Calculated properties

B3 beryllium telluride / r²SCAN / mean sound velocity (Debye average) 3.21 km s⁻¹ / maximum sound velocity over all directions 5.07 km s⁻¹ / slowest speed of sound in any crystal direction 2.51 km s⁻¹ / longitudinal acoustic impedance of the polycrystalline aggregate 24.1 MRayl / κ_min (Cahill, 300 K) 0.69 W/(m K)
Li3ScBr6 (C2) / r²SCAN / mean sound velocity (Debye average) 1.87 km s⁻¹ / maximum sound velocity over all directions 3.49 km s⁻¹ / slowest speed of sound in any crystal direction 1.29 km s⁻¹ / longitudinal acoustic impedance of the polycrystalline aggregate 10.6 MRayl / κ_min (Cahill, 300 K) 0.40 W/(m K)
CdHg2STe2 (Cmc21, orthorhombic) / r2SCAN+rVV10 / mean sound velocity (Debye average) 1.55 km s⁻¹ / maximum sound velocity over all directions 3.41 km s⁻¹ / slowest speed of sound in any crystal direction 1.24 km s⁻¹ / longitudinal acoustic impedance of the polycrystalline aggregate 21.7 MRayl / κ_min (Cahill, 300 K) 0.32 W/(m K)
Gd2Hf2O7 (Fd-3m) / r²SCAN / mean sound velocity (Debye average) 3.75 km s⁻¹ / maximum sound velocity over all directions 6.01 km s⁻¹ / slowest speed of sound in any crystal direction 3.34 km s⁻¹ / longitudinal acoustic impedance of the polycrystalline aggregate 53.1 MRayl / κ_min (Cahill, 300 K) 1.08 W/(m K)
BeCdGe2P4 (I-4) / r2SCAN+rVV10 / mean sound velocity (Debye average) 3.89 km s⁻¹ / maximum sound velocity over all directions 6.43 km s⁻¹ / slowest speed of sound in any crystal direction 2.96 km s⁻¹ / longitudinal acoustic impedance of the polycrystalline aggregate 25.0 MRayl / κ_min (Cahill, 300 K) 0.88 W/(m K)
AgAsIn2S2 (I-4m2, tetragonal) / r2SCAN+rVV10 / mean sound velocity (Debye average) 2.04 km s⁻¹ / maximum sound velocity over all directions 4.34 km s⁻¹ / slowest speed of sound in any crystal direction 1.44 km s⁻¹ / longitudinal acoustic impedance of the polycrystalline aggregate 20.9 MRayl / κ_min (Cahill, 300 K) 0.47 W/(m K)
Ag3F8 (P21/c, monoclinic) / r2SCAN+U / mean sound velocity (Debye average) 1.69 km s⁻¹ / maximum sound velocity over all directions 3.73 km s⁻¹ / slowest speed of sound in any crystal direction 1.04 km s⁻¹ / longitudinal acoustic impedance of the polycrystalline aggregate 15.4 MRayl / κ_min (Cahill, 300 K) 0.56 W/(m K)
AsCuGa2S2 (I-4m2, tetragonal) / r²SCAN / mean sound velocity (Debye average) 3.24 km s⁻¹ / maximum sound velocity over all directions 5.68 km s⁻¹ / slowest speed of sound in any crystal direction 2.35 km s⁻¹ / longitudinal acoustic impedance of the polycrystalline aggregate 25.2 MRayl / κ_min (Cahill, 300 K) 0.77 W/(m K)
AlB6O18ScSr6 (R-3, rhombohedral) / r²SCAN / mean sound velocity (Debye average) 4.00 km s⁻¹ / maximum sound velocity over all directions 7.45 km s⁻¹ / slowest speed of sound in any crystal direction 3.17 km s⁻¹ / longitudinal acoustic impedance of the polycrystalline aggregate 26.9 MRayl / κ_min (Cahill, 300 K) 1.22 W/(m K)
disilver trioxide (Fdd2, orthorhombic) / r²SCAN / mean sound velocity (Debye average) 2.57 km s⁻¹ / maximum sound velocity over all directions 5.37 km s⁻¹ / slowest speed of sound in any crystal direction 1.76 km s⁻¹ / longitudinal acoustic impedance of the polycrystalline aggregate 32.0 MRayl / κ_min (Cahill, 300 K) 0.87 W/(m K)
magnesium hafnate (R3c, rhombohedral) / r²SCAN / mean sound velocity (Debye average) 4.06 km s⁻¹ / maximum sound velocity over all directions 6.59 km s⁻¹ / slowest speed of sound in any crystal direction 3.56 km s⁻¹ / longitudinal acoustic impedance of the polycrystalline aggregate 47.1 MRayl / κ_min (Cahill, 300 K) 1.25 W/(m K)
InO9V3 (C2/c, monoclinic) / r2SCAN+U / mean sound velocity (Debye average) 2.84 km s⁻¹ / maximum sound velocity over all directions 5.01 km s⁻¹ / slowest speed of sound in any crystal direction 2.02 km s⁻¹ / longitudinal acoustic impedance of the polycrystalline aggregate 13.8 MRayl / κ_min (Cahill, 300 K) 0.75 W/(m K)
popovite (As2Cu5O10) / r2SCAN+U / mean sound velocity (Debye average) 3.10 km s⁻¹ / maximum sound velocity over all directions 7.43 km s⁻¹ / slowest speed of sound in any crystal direction 2.12 km s⁻¹ / longitudinal acoustic impedance of the polycrystalline aggregate 28.4 MRayl / κ_min (Cahill, 300 K) 1.06 W/(m K)
lithium nickel vanadate (P4322, tetragonal) / r2SCAN+U / mean sound velocity (Debye average) 4.54 km s⁻¹ / maximum sound velocity over all directions 7.40 km s⁻¹ / slowest speed of sound in any crystal direction 3.84 km s⁻¹ / longitudinal acoustic impedance of the polycrystalline aggregate 31.7 MRayl / κ_min (Cahill, 300 K) 1.44 W/(m K)
Ag2BeS4Si (I-4, tetragonal) / r²SCAN / mean sound velocity (Debye average) 2.66 km s⁻¹ / maximum sound velocity over all directions 5.43 km s⁻¹ / slowest speed of sound in any crystal direction 1.98 km s⁻¹ / longitudinal acoustic impedance of the polycrystalline aggregate 20.9 MRayl / κ_min (Cahill, 300 K) 0.70 W/(m K)
In2Ga4O9 (P-3c1) / r2SCAN+rVV10 / mean sound velocity (Debye average) 3.95 km s⁻¹ / maximum sound velocity over all directions 7.42 km s⁻¹ / slowest speed of sound in any crystal direction 3.03 km s⁻¹ / longitudinal acoustic impedance of the polycrystalline aggregate 47.5 MRayl / κ_min (Cahill, 300 K) 1.29 W/(m K)
Cr3GaMg2S8 (R-3m, rhombohedral) / r²SCAN / mean sound velocity (Debye average) 3.66 km s⁻¹ / maximum sound velocity over all directions 6.88 km s⁻¹ / slowest speed of sound in any crystal direction 2.58 km s⁻¹ / longitudinal acoustic impedance of the polycrystalline aggregate 21.1 MRayl / κ_min (Cahill, 300 K) 0.89 W/(m K)
Ag2InGaTe2Se2 (C2) / r2SCAN+rVV10 / mean sound velocity (Debye average) 1.74 km s⁻¹ / maximum sound velocity over all directions 3.65 km s⁻¹ / slowest speed of sound in any crystal direction 1.20 km s⁻¹ / longitudinal acoustic impedance of the polycrystalline aggregate 20.1 MRayl / κ_min (Cahill, 300 K) 0.38 W/(m K)
BaAs (P-62m) / r²SCAN / mean sound velocity (Debye average) 2.14 km s⁻¹ / maximum sound velocity over all directions 3.60 km s⁻¹ / slowest speed of sound in any crystal direction 1.75 km s⁻¹ / longitudinal acoustic impedance of the polycrystalline aggregate 17.0 MRayl / κ_min (Cahill, 300 K) 0.36 W/(m K)
BiNa5O5 (C2/m, monoclinic) / r²SCAN / mean sound velocity (Debye average) 3.42 km s⁻¹ / maximum sound velocity over all directions 6.08 km s⁻¹ / slowest speed of sound in any crystal direction 2.38 km s⁻¹ / longitudinal acoustic impedance of the polycrystalline aggregate 23.5 MRayl / κ_min (Cahill, 300 K) 0.99 W/(m K)
beta-C2S / r²SCAN / mean sound velocity (Debye average) 4.56 km s⁻¹ / maximum sound velocity over all directions 8.33 km s⁻¹ / slowest speed of sound in any crystal direction 3.38 km s⁻¹ / longitudinal acoustic impedance of the polycrystalline aggregate 24.8 MRayl / κ_min (Cahill, 300 K) 1.29 W/(m K)